Si, H–vacancy complex (H(i)–V(Si)), charge 0, spin 1/2, about Cs symmetry, nucleus: Si with 4 Si at 2.36 Å, 3.8 Å from the atom with the most spin by r2SCAN on HSE06 geometries -> N↑ − N↓ in the atom's Voronoi cell 0.037 electrons